DFT results

With r²SCAN, we obtain for BeZnGe2As4 (space group Pc) (anion: As) a hydrolysis reaction energy ΔE for AsH3 generation of -2.22 eV per H₂O.